According to DD-PBE0 on HSE06 geometries, the (H_i + La_Hf) complex in hafnium zirconate (HfZrO4) [Pc] (polar orthorhombic, layer-by-layer Hf/Zr ordering on (001), defect charge +1, total spin 1/2, defect point group ≈ C1) (remark: a lower, rearranged state exists) has a total spin-up minus spin-down population of the H atoms of 0.00 electrons, a total spin-up minus spin-down population of the Hf atoms of -0.02 electrons, a total spin-up minus spin-down population of the La atoms of 0.03 electrons, a total spin-up minus spin-down population of the O atoms of 0.99 electrons and a total spin-up minus spin-down population of the Zr atoms of -0.01 electrons.